alpha-Al2O3 in R-3c, Si on Al's site next to a vacancy of Al, charge 0, spin 1, about C1 symmetry
functional: DD-PBE0 on HSE06 geometries
total aluminum spin population: -0.03 electrons
total oxygen spin population: 2.03 electrons
total silicon spin population: 0.00 electrons